Calculated properties

At the DFT-r2SCAN level, BaHfP2O8 (space group P-3m1) shows an ε(0) of 12.2.

At the DFT-r2SCAN level, K3Ta2BiO9 (space group P-3m1) (remark: doubtful: two programs disagree under PBEsol) shows an ε(0) of 44.9.

According to DFT-PBEsol, KLi₂SbSe₄ (space group I4̄2m, #121) (remark: doubtful) has an ε(0) of 9.0.

According to DFT-r2SCAN, CsGaS₂ (space group C2, #5) has an ε(0) of 7.7.

According to DFT-r2SCAN, As₂O₆Ra (space group P3̄1m, #162) has an ε(0) of 10.2.

At the DFT-r2SCAN level, Cu₄Te₄Ti (space group I4̄2m, #121) (ε_[110] = -0.75%, uniaxial) shows an ε(0) of 12.7.

At the DFT-PBEsol level, BaFNaS (space group P4/nmm, #129) shows an ε(0) of 11.9.

According to DFT-PBEsol, IrNaS₂ (space group R3m, #160) (remark: doubtful) has an ε(0) of 13.5.

At the DFT-PBEsol level, AgScSe₂ (space group R3m, #160) shows an ε(0) of 19.5.

According to DFT-r2SCAN, InPS₂Se₂ (space group C2, #5) has an ε(0) of 9.0.

At the DFT-PBEsol level, ordered Ga₀.₇₅Al₀.₂₅N (space group Pm, #6) shows an ε(0) of 9.9.

According to DFT-PBEsol, Mg₂SSe₃Zn₂ (space group P3m1, #156) (ε = +2% along [112̄0], all other strain components zero) has an ε(0) of 9.0.